Computed values

Pd adatom on Pd(1 ML)/Cu(111), pseudomorphic was studied in r2SCAN+rVV10 (remark: the adatom is metastable, as it's lower once it enters or rearranges the surface; the added element's arrangement is assumed), where its distance to the nearest Pd atom (at its lowest site) equals 2.61 Å, its height above the clean surface's outermost atom (at its lowest site) equals 2.30 Å, its Bader charge (at its lowest site) equals -0.01 e and its magnitude of its Hirshfeld spin moment (at its lowest site) equals 0.00 μB.
Pd adatom on Pd(1 ML)/W(110), pseudomorphic was studied in r2SCAN+rVV10 (remark: the added element's arrangement is assumed), where its distance to the nearest Pd atom (at its lowest site) equals 2.59 Å, its height above the clean surface's outermost atom (at its lowest site) equals 1.92 Å, its Bader charge (at its lowest site) equals -0.16 e and its magnitude of its Hirshfeld spin moment (at its lowest site) equals 0.00 μB.
Within r2SCAN+rVV10, a single Cu adatom on one layer of pseudomorphic Pd on Mo(110) (remark: the added element's arrangement is assumed) is found to have a distance to the nearest Pd atom (at its lowest site) of 2.46 Å, a height above the clean surface's outermost atom (at its lowest site) of 1.71 Å, a Bader charge (at its lowest site) of 0.09 e and a magnitude of its Hirshfeld spin moment (at its lowest site) of 0.00 μB.
Within r2SCAN+rVV10, a lone tungsten adatom on a pseudomorphic Pd monolayer film on Ru(0001) (remark: functionals disagree on its spin; the added element's arrangement is assumed) is found to have a distance to the nearest Pd atom (at its lowest site) of 2.44 Å, a height above the clean surface's outermost atom (at its lowest site) of 1.87 Å, a Bader charge (at its lowest site) of 0.66 e, a magnitude of its Hirshfeld spin moment (at its lowest site) of 2.49 μB and an energy in the hcp hollow less that in the fcc hollow of -0.067 eV.
a ruthenium adatom on palladium (111) was studied in PBEsol, where its distance to the nearest Pd atom (at its lowest site) equals 2.43 Å, its height above the clean surface's outermost atom (at its lowest site) equals 1.76 Å, its Bader charge (at its lowest site) equals 0.35 e, its magnitude of its Hirshfeld spin moment (at its lowest site) equals 2.74 μB and its energy in the hcp hollow less that in the fcc hollow equals -0.012 eV.